Simulation summary

ωB97X-D3(BJ) predicts that the gas-phase addition TS for VOCl₃ + NH₃ → V(NH₂)(OH)Cl₃ (singlet path) has a H-N distance (breaking bond) of 1.57 Å, a H-N Mayer bond order (breaking bond) of 0.19, a V-N distance (forming bond) of 2.03 Å, a V-N Mayer bond order (forming bond) of 0.91, a H-O distance (forming bond) of 1.08 Å and a H-O Mayer bond order (forming bond) of 0.64. r²SCAN+rVV10 predicts that one Al atom on suspended single-layer 1H-MoS₂ with a pair of neighbouring V_S in the upper face (where it lands from above) has a Bader charge of Al of 0.96 e, a Hirshfeld moment of Al of 0.45 μB, a net spin moment of 1 μB, a shortest Al-S distance of 2.30 Å and a shortest Al-Mo distance of 2.52 Å. DFT-PBEsol predicts that the band of the bend of OH bonded to Si (mixed with the Si-O stretch of OH bonded to Si; motion of the slab's own bonds; one mode per cell) at the reacting site after the step O-H* + Si2Cl6 → O-Si(SiCl3)Cl2* + HCl (SiCl3 = trichlorosilyl) on amorphous SiO₂ with a surface OH density of 4.1 nm⁻² (1.5 nm² cell) (remark: not checked against measurements; one small patch, and a learned potential made the glass; the product may have lower forms; rough, from few k-points) has an infrared intensity (per cell, summed over both in-plane directions) of 370 km/mol. ωB97X-D3(BJ) gives gaseous SiF3(OiPr)⁺ (doublet, cation of: trifluoro(isopropoxy)silane) a Hirshfeld charge on the Si atom of 0.73 e, a least positive Hirshfeld charge on one F atom of -0.15 e, a most positive Hirshfeld charge on one F atom of -0.13 e, a Hirshfeld charge on the isopropoxo ligand of 0.69 e, a Hirshfeld spin population on the Si atom of 0.02 and a lowest Hirshfeld spin population on one F atom of 0.00. ωB97X-D3(BJ) gives gaseous HfCp2(NH2)2 (name: diamidobis(cyclopentadienyl)hafnium) a Hirshfeld charge on the Hf atom of 0.55 e, a Hirshfeld charge on each cyclopentadienyl ligand of -0.04 e and a Hirshfeld charge on each amido ligand of -0.24 e. r²SCAN+rVV10 predicts that wurtzite GaN with Gd on 16.7% of the cation sites ((0001) film at 0% biaxial strain, one quasi-random Ga40Gd8N48 cell, uniform polarization reversal through the layered hexagonal structure) (remark: not checked against measurements) has a switching barrier of 459.3 meV per formula unit and an energy of the reversed state relative to the start, with the dopants left in place of 4.5 meV per formula unit. PBEsol ΔSCF on r²SCAN+rVV10 geometries predicts that a C atom (in C13H17Hf; bonded to 3 C and Hf; one of 2 alike) of the adsorbed product of the step O-H* + Hf(MeCp)2Me(OMe) → O-Hf(MeCp)2Me* + MeOH on (1̄11)-oriented monoclinic HfO₂ after surface hydroxylation (2.3 × 10¹⁴ terminal and 2.3 × 10¹⁴ bridging OH groups/cm²) (coverage 0.76 per nm²) (remark: not checked against measurements; the product may have lower forms) has a core-level C 1s binding-energy shift (relative to C bonded to 3 C and Hf in gaseous Hf(MeCp)2Me(OMe)) of -0.42 eV. DFT-HSE06 predicts that a same-plane nearest-neighbor tellurium vacancy pair in an isolated 2H-MoTe₂ monolayer (remark: the defect holds the carrier little better than the perfect sheet does; a charge is only barely stable; such values missed their lab check) has a transition level above valence band (-1/-2) of 1.48 eV, a transition level below conduction band (-1/-2) of 0.09 eV and a transition level relative to the vacuum level (-1/-2) of -3.74 eV.